DFT results

* bilayer of MoSiGeN4 (N-Si-N-Mo-N-Ge-N from the bottom) on WSi2N4 in AbBcBbA BaAcAaB stacking, stacking order: bottom → top, anions: uppercase, in-plane lattices: strained to match: rev-vdW-DF2 in Quantum ESPRESSO on VASP's geometries (remark: not checked against measurements; a Janus layer's step is sensitive to this code's pseudopotentials) electrostatic potential of the top vacuum region relative to the bottom one -586.0 mV
* amorphous In-Ga-Zn-O (In:Ga:Zn = 3:1:2), O atom (bonded to 3 In and 1 Zn; 2.88 Å from the defect) at an O vacancy holding two H (charge +2; as one H on metal and a hydroxyl; the missing O was bonded to 4 In; nearest metals In at 2.1 Å, In at 2.3 Å, In at 2.3 Å, In at 2.6 Å and Ga at 3.5 Å): DFT (r2SCAN) (remark: such values missed their lab check; a learned potential made the glass) ¹⁷O quadrupolar coupling constant C_Q 3.85 MHz, electric-field-gradient (EFG) asymmetry η 0.55
* reaction 7/4 TiI4(g) + 4 Si2Cl6(g) → TiSi(s) + 3/4 TiCl4(g) + 7 SiCl3I(g): ωB97M-V with measured sublimation enthalpies and rev-vdW-DF2's formation energy of the solid (remark: this method missed its lab check) ΔH_rxn(298 K) -1.35 eV
* aqueous H2O2 with HCl oxidizing the Ge-Ge bond of the germanium model cluster Ge(OH)3-GeH3, 3 further explicit waters, etchant at 1 mol/L, its parts already together, a second alternative to the lowest path found, multistep oxidation: r²SCAN-D4/SMD//B3LYP-D4 (remark: this method missed its lab check; rough, as a constrained structure stands in for a saddle; ωB97M-V's barriers for Ge and SiGe are far above those from measured etch rates) Gibbs energy of activation at 25 °C taken as the largest increase from the reactants or any preceding minimum 81.2 kJ/mol
* gas-phase dissociative ionization e⁻ + TaCl4(Me-amd) → TaCl3(Me-amd)⁺ + Cl + 2 e⁻, Me-amd: N,N'-dimethylacetamidinato: B2GP-PLYP-D3(BJ)//ωB97X-D3(BJ) (remark: not checked against measurements) thermochemical threshold E_th(0 K) 9.84 eV
* amorphous indium gallium oxide with an atomic In:Ga ratio of 1:2, In atom (bonded to 5 O; to 6 O without the defect; 2.77 Å from the defect) at an O vacancy (charge 0; the missing O was bonded to 3 In and 1 Ga; nearest metals Ga at 1.8 Å, In at 2.0 Å, In at 2.0 Å, In at 2.8 Å and In at 3.6 Å): DFT (r2SCAN) (remark: such values missed their lab check, which had only other elements; a learned potential made the glass) indium-115 quadrupolar coupling C_Q 265 MHz, electric-field-gradient (EFG) asymmetry η 0.14
* α-cristobalite SiO2(101) with a single-silanol density of 4.9 nm⁻², band of the O-H stretch of weakly hydrogen-bonded OH bonded to Si (the lower in wavenumber of 2 such; 2 modes per cell) at the reacting site before the step O-H* + Mo(NMe2)4 → O-Mo(NMe2)3* + HNMe2, cell covering 1.6 square nanometres: DFT-PBEsol (remark: not checked against measurements) per-cell infrared absorption intensity for light polarized normal to the surface 29 km/mol
* SnO2 glass, one He atom, at rest in the deepest energy well of a single cell, centered 2.41 Å from the closest atom of the undisturbed matrix, with a closest contact of 2.47 Å between He and O: r²SCAN+rVV10 (remark: a learned potential made the glass) maximum guest harmonic frequency in the frozen-host approximation 360 cm-1, harmonic vibrational frequency of the guest's 2nd highest mode with the glass atoms frozen 240 cm-1, harmonic wavenumber ν̃ of the 3rd highest guest mode in a rigid glass matrix 160 cm-1
* an intermediate of the gas-phase ligand exchange RhF6 + SiH2I2 → RhF5I + SiH2FI, quartet, whose only reacting bonds are the old Rh-F and the new Si-F: ωB97X-D3(BJ) Rh–F distance (bond broken in the reaction) 2.15 Å, Rh-F Mayer bond order (bond broken by the reaction) 0.22, Si–I distance (bond broken in the reaction) 6.13 Å, Si-I Mayer bond order (bond broken by the reaction) 0.00, rhodium–iodine distance for the bond that the reaction forms 3.36 Å, bond order (Mayer) of the Rh–I bond formed on going from reactants to products 0.03
* held-flat layered hexagonal AlN with P on the anion site at 4.17% occupancy, no external stress, supercell composition Al48P2N46: DFT (r2SCAN) (remark: not checked against measurements) ΔE relative to wurtzite 300.7 meV per formula unit
* 4H-SiC (P63mc), Cl on C's site next to interstitial H, on the hexagonal site of C, net spin 1 μB at charge +1 and 0 μB at charge 0, in a metastable form at charge +1: HISS (remark: this method missed its lab check) E(+1/0) - E_VBM 2.96 eV, E_CBM - E(+1/0) 0.72 eV
* a perfect crystal of hcp Ru, pulled normal to (10-11) at 0 K with the lateral lattice held and no shear, in its smallest cell, which allows no slip: DFT-PBEsol (remark: not checked against measurements) peak normal stress σ_max in an ab initio tensile test 49.9 GPa
* Ni adatom at a close-packed Pt(100) step: transition-state theory on PBEsol with r²SCAN+rVV10's prefactor (remark: the same calculation in r2SCAN+rVV10 missed its lab check on barriers) hop-over (roll-over) step-descent rate per path at 25 °C 6.9e-08 s⁻¹, hop-over (roll-over) step-descent rate per path at 100 °C 0.00065 s⁻¹, hop-over (roll-over) step-descent rate per path at 250 °C 22 s⁻¹, hop-over (roll-over) step-descent rate per path at 400 °C 7100 s⁻¹
* amorphous gallium zinc oxide with an atomic Ga:Zn ratio of 1:1, Ga atom (bonded to 4 O; 2.50 Å from the defect) at an O vacancy (charge 0; the missing O was bonded to 2 Ga and 1 Zn; nearest metals Zn at 1.5 Å, Ga at 1.6 Å, Ga at 2.5 Å, Zn at 3.0 Å and Ga at 3.3 Å): DFT (r2SCAN) (remark: such values missed their lab check; a learned potential made the glass) nuclear quadrupole coupling constant C_Q of ⁷¹Ga 19.7 MHz, electric-field-gradient (EFG) asymmetry η 0.29
* clean Co(0001), surface Co atom (bonded to 9 Co, and to C and O of the adsorbate; level with the adsorbate-free surface's top heavy atom; one of 2 alike) beside intact adsorbed CoCp(CO)2, coverage 1.19 × 10¹⁴ cm⁻²: r²SCAN on r²SCAN+rVV10 geometries ground-state q_Bader(Co) 0.16 e, Bader charge on Co in the core-hole state, including the charge of the hole 0.04 e, site-resolved Co spin moment in the electronic ground state 1.71 Bohr magnetons, site-resolved Co spin moment after core-hole creation 0.44 Bohr magnetons
* near-interfacial V_O in an amorphous La2O3/HfO2 bilayer, both layers amorphous, 0.5 Å into the amorphous La2O3 from interface 1, total charge 0, reaction: the O vacancy + H2 → 2 H on its cations: r²SCAN+rVV10 (remark: one path at one site in one model; the H2 is bound to the site; a doubtful saddle; no saddle lies above both ends; not checked against measurements) E_TS relative to neutral site + H2(g) 0.15 eV
* SiClF(ads) → SiCl(ads) + F(ads) on CoSi2(110) with mixed Co/Si termination: optB88-vdW//rev-vdW-DF2 (remark: not checked against measurements) ΔE_rxn (species adsorbed separately) -0.12 eV
* ZrSiO4 glass, one H2O molecule, min.-energy site, 1 cell, d(center–nearest atom) = 2.35 Å in pristine glass, min. contact d(H···O) = 1.55 Å: r²SCAN+rVV10 (remark: not checked against measurements; a learned potential made the glass; for the intact gas, which may also react with the glass) E_sol (vs. free gas, < 0 if bound) -1.33 eV, ZPE correction to E_sol 0.12 eV
* In-Y codoped zincblende AlN with 8.33% and 8.33% of the cations replaced, respectively, stress-free, Al40In4Y4N48 SQS supercell, one configuration: r²SCAN+rVV10 (remark: not checked against measurements) ΔE relative to wurtzite 52.7 meV per formula unit
* AlP:Cd (F-43m, N_Cd = 3.8×10²⁰ cm⁻³, 1.56% of Al sites), periodic dopants in the neutral charge state, lattice vectors of the r2SCAN-relaxed undoped host: DFT (r2SCAN) (remark: not checked against measurements) ⟨Δa/a⟩ expected on full cell relaxation 0.109 %, dopant lattice expansion coefficient β = (Δa/a)/N 2.86 Å³, computed band gap change due to dopant-induced lattice strain alone 0.006 eV
* InAlP2 (P-4m2) with Be on 3.12% of the In sites (3.4×10²⁰ cm⁻³), ordered alloy, periodic array of neutral dopants, at the undoped r2SCAN lattice, no spin-orbit coupling: LAK on r²SCAN geometries (remark: not checked against measurements) band velocity at the Fermi surface normalized to the undoped band's (corrected for the dopant array's band folding) 0.99, Bloch character of the unfolded band at the Fermi energy 97 %, contribution of beryllium orbitals to the band on the Fermi surface (FS) 0.5 %, projected weight of the undoped band on the atom to be replaced, at the Fermi surface 0.5 %
* amorphous In-Ga-Zn-O (In:Ga:Zn = 3:2:1), O atom (bonded to 3 In and 1 Ga; 2.66 Å from the defect) at an O vacancy holding one H (charge +1; as H on metal; the missing O was bonded to 3 In and 1 Ga; nearest metals In at 2.1 Å, In at 2.3 Å, In at 2.3 Å, Ga at 2.4 Å and Ga at 3.7 Å): LAK on r²SCAN geometries (remark: such values missed their lab check; a learned potential made the glass) ¹⁷O quadrupolar coupling constant C_Q 1.82 MHz
* ferroelectric Pca2_1 Hf0.5Zr0.5O2(001) film sandwiched between Mo(110) electrodes under short-circuit conditions, 8 cation planes thick, ordered alloy, bcc Mo strained to fit the film, abrupt single-domain model, polarization counted from cubic fluorite, with Mo in place of all the outermost cations and 1 O added for each outermost cation at its top interface, at the bottom electrode: PBEsol on r²SCAN+rVV10 geometries (remark: the same calculation in r2SCAN+rVV10 missed its lab check; sensitive to spin; includes any change in the interface's bonding) change in electron barrier height on polarisation reversal (pointing away from the electrode minus towards it) 0.22 eV
* Zn segregated at the Σ7 (321)[-111] symmetric tilt grain boundary in fcc Rh, Rh substitutional site, 1.9 Å off the boundary plane, 1 solute/0.81 nm²: DFT (r2SCAN) (remark: this method missed its lab check) energy of the segregated solute minus that of the solute on a substitutional site in bulk Rh -0.04 eV
* clean W(110), one impact of a neutral 50 eV Ar atom, θ_i = 30° from the normal, impact parameters b_1 = 1.73 Å and b_2 = 0.96 Å (both top-layer W), T_s = 0 K: r²SCAN molecular dynamics (remark: not checked against measurements; one trajectory, not a mean) number of target bonds broken and not re-formed 0.00
* clean Ge(100)-p(2×2) surface with asymmetric dimers, O atom (in C4H10AlO; bonded to C and Al, and to Ge of the surface) of the adsorbed product of the step AlMe2(OiPr) → AlMe(OiPr)* + Me*, coverage 0.78 × 10¹⁴ cm⁻²: PBEsol ΔSCF on r²SCAN+rVV10 geometries (remark: its lab check passed, but had no case like this; the product may have lower forms) E_B(O 1s) (adsorbate-free surface E_vac = 0, calibrated to one experimental line) 537.17 eV
* clean rutile GeO2(110) surface after O → 2 Cl exchange at 2.8 O sites per nm², reaction O(surface) + 2 HCl(g) → 2 Cl(surface) + H2O(g), simulation cell with a 1.07 nm² cross-section parallel to the surface: RPBE//r²SCAN+rVV10 (remark: not checked against measurements; sensitive to the slab's thickness) average reaction energy from zero to this coverage -0.24 eV, mean reaction energy between 1.9 nm⁻² and this coverage 0.12 eV
* bare monoclinic HfO2(001), intact adsorbed PH3, coverage 0.95 per nm²: r²SCAN on r²SCAN+rVV10 geometries (remark: the surface is metastable, as it has a lower form) vacuum level with the adsorbate relative to that of the adsorbate-free surface -0.69 eV
* Mo(acac)3* -> Mo(CH3C(O)CC(CH3)O)(acac)2* + H* on Mo(110), acac precoverage 1.1 per nm², 1.75 nm² cell, acac: acetylacetonate: harmonic transition-state theory on optB88-vdW//rev-vdW-DF2 (remark: the same calculation in rev-vdW-DF2 missed its lab check on clean surfaces' barriers; the layer rearranges into a higher form than its reference, and a lower one may exist; the search may have missed a lower arrangement of the layer; may be too fast, as any rise to the separated fragments isn't counted) log10 of the rate constant of the forward reaction in s⁻¹ at 200 °C 10.4, log10 of the rate constant of the forward reaction in s⁻¹ at 300 °C 11.0, log10 of the rate constant of the forward reaction in s⁻¹ at 400 °C 11.4, log10 of the reactive sticking coefficient at 300 °C, neglecting site blocking by the layer 0.0
* amorphous InGaZnO4 surface with OH at an areal density of 6.9 nm⁻², Cl atom (in BCl; bonded to B) of the adsorbed product of the step O-H* + O-BCl2* → (O)2BCl* + HCl (earlier: BCl3 binds at O-H and loses Cl as HCl), coverage 0.86 × 10¹⁴ cm⁻²: r²SCAN ΔSCF on r²SCAN+rVV10 geometries (remark: its lab check passed, but had no case like this; one small patch, and a learned potential made the glass; the surface is metastable, as it has a lower form; the product may have lower forms) E_B(Cl 2p3/2) (adsorbate-free surface E_vac = 0, calibrated to one experimental line) 204.03 eV
* zinc-blende GaP (F-43m), Si on Ga's site next to a vacancy of Ga, charge -1, spin 1/2, about C1 symmetry, nucleus: Si with 4 P at 2.22 to 2.30 Å, part of the defect, 4.54 Å from the atom with the most spin: PBEsol on HSE06 geometries (remark: the isotropic part lacks core polarization) ²⁹Si isotropic hyperfine coupling constant 1.74 MHz, anisotropic HF interaction constant b for ²⁹Si (defined by A∥ = a + 2b) -0.15 MHz
* TiN(001)/m-HfO2(010)/TiN(001) stack, N atom (bonded to 5 Ti at 2.10 to 2.18 Å and 1 Hf at 2.17 Å; 3.0 Å from the defect's centre; in the electrode's outer plane) at an N vacancy (in the electrode's outer plane) in a stack: DFT (r2SCAN) (remark: one small model of the interface; the stack has a lower, rebuilt form) q_Bader(N) in the ground state -1.91 e